First-principles data

At the ωB97M-V//ωB97X-D3(BJ) level, the gas-phase ion-pair formation e⁻ + NiCl2(cod) → NiCl2⁻ + cod⁺ + e⁻ (cod: 1,5-cyclooctadiene) (remark: not checked against measurements) shows an E_th (thermochemical, 0 K) of 6.84 eV.
According to ωB97M-V//ωB97X-D3(BJ), gaseous SiCl(NHtBu) (name: (tert-butylamido)chlorosilicon) (remark: not checked against measurements) has an adiabatic electron affinity EA_ad of 0.10 eV.
At the r2SCAN level, Al on the Cu site at the (112)[1-10] symmetric tilt grain boundary in θ-CuAl2 (lowest-energy site, one antisite per 0.83 nm²) shows an Al antisite to nearest Cu separation of 2.41 Å, a shortest Al-Al bond length at the antisite atom of 2.56 Å and a Voronoi volume of the Al antisite of 15.1 Å^3.
At the ωB97X-D3(BJ) level, gaseous RhCp(CO)2 (name: dicarbonyl(cyclopentadienyl)rhodium) shows a q_Hirshfeld(Rh) of 0.21 e, a q_Hirshfeld(Cp) of -0.08 e and a Hirshfeld charge per carbonyl ligand of -0.07 e.
At the HSE06-D3(BJ)//r2SCAN+rVV10 level, the etch step (*NH)(*O)SiF2 + H2O(g) → (*NH)SiF2(OH) + *OH (H2O breaking the Si-O back bond; once the site has reacted with 1 HF) on NH2/OH/NH-terminated a-Si2N2O (1.7, 3.4 and 3.4 groups/nm², respectively) (at the Si that starts bonded to F at 1.58, F at 1.60, O at 1.62 and N at 1.68 Å, whose 1.62 Å bond breaks, 1.18 nm² cell) (remark: one patch of a glass that a learned potential made; one site of one small amorphous model; the surface is metastable, as it has a lower form) shows a calculated energy gap E_g of the thin slab with its surface states prior to the reaction of 5.14 eV, a pre-reaction highest occupied energy level of the slab with respect to vacuum of -6.16 eV, a vacuum-referenced lowest unoccupied eigenvalue of the slab prior to the step of -1.03 eV and a calculated thin-slab bandgap (transition state, surface states included) of 5.17 eV.
According to PBEsol on rescaled r2SCAN geometries, cleavage on the (110) plane of Ru (space group Fm-3m) (cut between atomic planes 1.34 Å apart) (remark: not checked against measurements) has a relaxed work of separation W_sep in the 1×1 surface cell (both surfaces combined) of 6.54 J/m2, an unrelaxed work of separation (both surfaces combined) of 7.04 J/m2 and a peak cohesive stress in unrelaxed cleavage, approximated by the stress at r2SCAN's peak-stress opening of 41.3 GPa.
According to CCSD(T)//ωB97X-D3(BJ), the gas-phase DI process e⁻ + Ti(SH)2 → 2e⁻ + Ti(SH)⁺ + SH (remark: not checked against measurements) has an E_th (thermochemical, 0 K) of 10.55 eV.
At the PBEsol level, Ruddlesden-Popper-type Sr3Ti2O7 (sp. gr. I4/mmm, zero applied stress) (remark: not checked against measurements) shows a lowest Γ-point optical phonon frequency (24-atom cell, no LO-TO splitting) of 51 cm⁻¹ and an ω_max(Γ) (optical modes, 24-atom cell, no LO-TO splitting) of 814 cm⁻¹.
At the r2SCAN + a Boltzmann size-effect model level, Pt5AgSi (space group P4/mmm) ((100) single crystal, in-plane transport perpendicular to [010], fully diffuse surface scattering (p = 0)) (remark: not checked against measurements; its bulk resistivity comes from a calculation that missed its lab check) shows a 295 K resistivity of a square nanowire, 5 nm × 5 nm cross-section of 30.8 μΩ cm, a 295 K resistivity of a square nanowire, 10 nm × 10 nm cross-section of 22.9 μΩ cm and a 295 K resistivity of a square nanowire, 20 nm × 20 nm cross-section of 18.9 μΩ cm.
According to r2SCAN+rVV10, cubic zinc-blende GaN with 25% of the cations substituted by B (zero stress, one Ga36B12N48 special quasirandom structure (SQS)) (remark: not checked against measurements) has a relative energy with respect to the wurtzite phase of 13.5 meV per formula unit.
At the HSE06 level, Au on Si's site in 4H-SiC (space group P63mc) (in its lowest form at each charge) (remark: not checked against measurements) shows a V_rel (q = 0) of 8.8 Å^3, a slope of the defect formation energy versus biaxial strain in the (001) plane (tensile positive) for charge state 0 of -225 meV/% and a strain coefficient of the formation energy for uniaxial stress along [100], tension positive, charge state q = 0 of -89 meV/%.
At the rev-vdW-DF2 level, HCOOH* → CHOH* + O* on Mo(110) precovered with 10.7 O/nm² (1.12 nm² surface supercell) (remark: this method missed its lab check on clean surfaces' barriers; the layer has a lower arrangement that the search missed; the barrier may be far too high, as the path may not begin at the reactant's lowest pose; counts from the reactant's rearranged layer; the top may be too high, as its layer is in a higher form than the reactant's) shows a reverse activation energy relative to the separately adsorbed products of 2.16 eV and a transition-state energy relative to that on the clean surface, both referenced to the gas phase of 1.33 eV.
According to r2SCAN, Ru on Ga's site in zinc-blende GaAs (space group F-43m) (net spin 1 μB at charge 0 and 2 μB at charge -1) (remark: the spin is unsure; this method missed its lab check) has a (0/-) acceptor level above the valence band of 0.94 eV and a (0/-) acceptor level below the conduction band of 0.01 eV.
At the RPBE//rev-vdW-DF2 level, Rh(PF3)4 adsorbed on Si-terminated MnP-type RhSi(011) (axes b < a < c) (remark: the same calculation in rev-vdW-DF2 missed its lab check; some starts fell apart, so it may be short-lived) shows an energy of formation from Rh(s), HF(g), PH3(g) and H2(g) of -4.67 eV.
At the HSE06 on r2SCAN geometries level, 4H-SiC (P63mc) with B on 1.56% of the C sites (7.6×10²⁰ cm⁻³) (periodic array of neutral dopants, site beside 4 Si (quasi-cubic), at the undoped r2SCAN lattice, site symmetry 3m, no spin-orbit coupling) (remark: not checked against measurements; another form is close in energy, and other methods may prefer it; its carriers are neither clearly free nor bound; the valence band edge is ill-defined) shows a shift due to doping of the lowest-energy minority-spin level arising from the splitting of the valence band maximum (VBM) of -0.172 eV, a host VBM character of the lowest VBM-derived minority-spin level of 53 %, a shift due to doping of the second-lowest minority-spin level arising from the splitting of the valence band maximum (VBM) of 0.475 eV and a VBM spectral weight in the second lowest of its split levels (minority spin) of 45 %.
According to HISS, the Pd(Si) defect in Si (net magnetization 0 μB (q = 0), 1 μB (q = -1)) (remark: the spin is unsure; other motions may carry the capture; the carrier changes its orbital on the way; such barriers missed their lab check, and real ones can be far lower) has an E_b (Marcus), hole capture, q = -1 of 1.09 eV.
At the r2SCAN+rVV10 level, adsorbed Br2 on a fluorinated monoclinic HfO2 (-111) surface carrying 18.3 F atoms per nm² (adsorbed as the whole molecule, 0.76 per square nanometre) (remark: not checked against measurements; the surface is metastable, as it has a lower form) shows a ΔE_ads (negative means binding) of -0.45 eV.
According to r2SCAN+rVV10, t-ZrO2:Fe (P42/nmc) with 12.5% Fe on the cation sublattice and 3.12% charge-compensating V_O on the O sublattice (zero stress, one Zr28Fe4O62 special quasirandom structure (SQS)) (remark: not checked against measurements; the tetragonal cell is distorted, and is tetragonal only on average) has a short lattice constant of the pseudocubic cell of 5.068 Å, an intermediate pseudocubic lattice parameter of 5.106 Å and a longest pseudocubic lattice parameter of 5.149 Å.
At the r2SCAN level, an O atom (bonded to 1 Ga and 2 Zn; 3.10 Å from the defect) at interstitial H (charge -1; as H on metal; nearest metals Zn at 1.6 Å, Zn at 1.7 Å, Zn at 2.9 Å, In at 2.9 Å and Ga at 3.0 Å) in amorphous 5:1:3 indium-gallium-zinc oxide (remark: such values missed their lab check; a learned potential made the glass; usually not the lowest form at this charge; the sign means little, as η is near 1) shows a NQCC C_Q for ¹⁷O of 5.01 MHz and a quadrupole asymmetry parameter η of 0.90.
At the r2SCAN level, Ti3AlC(001)/m-HfO2(001)/Ti3AlC(001) stack with an interstitial O (N = 7.5×10¹³ cm⁻², inside the electrode at 4.1 Å from interface 1) (remark: one site in one model; only its sign was checked against measurements) shows a ΔΦ_B,n (> 0 when the effective work function increases) of -0.01 eV.
At the CCSD(T)//ωB97X-D3(BJ) level, gaseous SiF2Cl2 (name: dichlorodifluorosilane) shows an IE_v of 12.68 eV, an adiabatic ionisation potential (AIP) of 12.08 eV and an adiabatic electron affinity EA_ad of 0.37 eV.
According to r2SCAN+rVV10, the removal of one surface atom as ZnF2(g) on initially clean amorphous InGaZnO4 after adsorption of 7.7 HF/nm² (surface unit cell of 1.16 nm²) (remark: not checked against measurements; a rebuilt layer, which a real surface needn't reach; an upper bound; one patch of a glass that a learned potential made) has an energy of removal at the most favourable site found, using surface ligands where any are needed of 4.03 eV.
According to harmonic transition-state theory on RPBE//rev-vdW-DF2, the reaction CH3CH(CH3)NC(CH3)NC(CH3)CH3* + O* → CH3CH(CH3)NC(CH3)NC(CH2)CH3* + OH* on Cu(111) has a log10 of the forward rate constant in s⁻¹ at 200 °C, per site at unit coverages of 13.0, a log10 of the forward rate constant in s⁻¹ at 300 °C, per site at unit coverages of 13.1, a log10 of the forward rate constant in s⁻¹ at 400 °C, per site at unit coverages of 13.1 and a log10(k_rev/s⁻¹) at 300 °C, per site at unit coverages of 6.5.
According to r2SCAN on r2SCAN+rVV10 geometries, a Cl atom (in ClMoO2; bonded to Mo) of the adsorbed product of the step MoO2Cl2 → MoO2Cl* + Cl* on clean (110) surface of tungsten (areal coverage of 0.88 per square nanometer) (remark: the product may have lower forms) has a Q_Bader of Cl (ground state) of -0.55 e, a net Bader charge of the core-ionized chlorine atom, core-hole charge included of 0.02 e and a core-hole-induced increase in the adsorbate's Bader electron count (overestimates CT) of 0.78.
According to r2SCAN, the C(Si) defect in LuSi (space group Cmcm) (remark: another form has nearly the same energy) has a relaxation volume in a 192-site supercell of -9.9 Å^3, a separation between the defect atom and its nearest Si neighbour of 2.10 Å, a C defect-atom offset from the site center, Δr of 0.52 Å and a Q_Bader(C), defect atom of -2.00 e.
According to r2SCAN+rVV10, a ferroelectric Pca2_1 Hf0.5Zr0.5O2(001) film sandwiched between Ti-terminated TiN(111) electrodes under short-circuit conditions (8 cation planes thick, ordered alloy, rock-salt TiN strained to fit the film, abrupt single-domain model, polarization counted from cubic fluorite, with 1/2 N added for each outermost cation at its top interface, polarized away from the top interface, at the interface that the polarization points toward) (remark: not checked against measurements; the film became distorted at an interface; the film reconstructed here) has a 2D density of Zr(film)···Ti(electrode) close contacts of 13.9 per nm², a shortest Zr(film)–Ti(electrode) distance of 2.89 Å and an average Zr(film)–Ti(electrode) bond length of 3.37 Å.
At the r2SCAN on r2SCAN+rVV10 geometries level, the reaction Si-O + H2O → Si-OH + H-O of one molecule with one Si-O bond in a-SiO2 with a low mass density (a single typical 1.61 Å bond between the attacked Si (bound to 4 O) and the leaving O (bound to 2 Si, bond angle 146°)) (remark: not checked against measurements; the glass is a bond-switching model) shows a pre-reaction complex (PRC) formation energy from the free gas molecule and the empty glass host of -0.26 eV.
At the optB88-vdW//rev-vdW-DF2 level, SiH3N(CH3)2 adsorbed on Ni-terminated δ-Ni2Si(100) (axes b < a < c) precovered with 1.3 iPr-amd per nm² (1.57 nm² cell, iPr-amd: N,N'-diisopropylacetamidinate) (remark: the same calculation in rev-vdW-DF2 missed its lab check on clean surfaces; the surface itself rearranges; the layer rearranges into a higher form than its reference, and a lower one may exist; an adsorbed state may be short-lived; it may split as it lands; the clean surface's cell may differ in width) shows a shift in adsorption energy vs. the clean surface (positive if weaker) of 0.46 eV.
At the scalar-relativistic MP2 level, an isolated pair of neutral Na and Ti atoms (lowest electronic state found, head-on collision, by centre-of-mass energy) (remark: not checked against measurements) shows a minimum approach distance at an energy of 10 eV of 1.445 Å, a minimum approach distance at an energy of 30 eV of 1.171 Å, a minimum approach distance at an energy of 100 eV of 0.861 Å, a minimum approach distance at an energy of 300 eV of 0.607 Å, a minimum approach distance at an energy of 1000 eV of 0.4103 Å and a minimum approach distance at an energy of 3000 eV of 0.2539 Å.
According to HSE06 on r2SCAN geometries, Si (Fd-3m) with As on 0.781% of the Si sites (3.9×10²⁰ cm⁻³) (periodic array of neutral dopants, at the undoped r2SCAN lattice, no spin-orbit coupling) (remark: not checked against measurements) has a rigid-band E_F − E_CBM of the pure host at equal electron concentration of 0.166 eV and a rigid-band DOS at E_F of the host at the same n-type carrier concentration of 4.3e+21 per eV per cm³.
According to CCSD(T)//ωB97X-D3(BJ), cleavage of the RuH–F bond in gas-phase RuHF (remark: not checked against measurements; a ground state's spin is unsure) has a bond cleavage energy at 0 K of 4.50 eV.
At the r2SCAN level, TiSi2 (space group Fddd) (C54 structure, axes b < a < c, in shear on (011) along [01-1], other stresses relaxed) (remark: past the first instability in r2SCAN) shows an ε_⊥ (normal to the slip plane) at shear strain γ = 21% of 2.9 %, an ε_⊥ (normal to the slip plane) at shear strain γ = 24.5% of 3.7 %, an ε_⊥ (normal to the slip plane) at shear strain γ = 28% of 4.6 % and an ε_⊥ (normal to the slip plane) at shear strain γ = 31.5% of 5.7 %.